## 33R-silicon carbide
r²SCAN shifted to the HSE06 gap results
E_onset (direct absorption, α = 1/μm): 4.62 eV
calculated absorption threshold measured from the band-gap energy: 1.74 eV
E_onset (direct absorption, α = 10/μm): 5.40 eV
direct contribution to the absorption coefficient at 589 nm: 0.00 per μm
η_max of an ideal 0.5 μm thick solar cell (direct transitions only): 0.0 %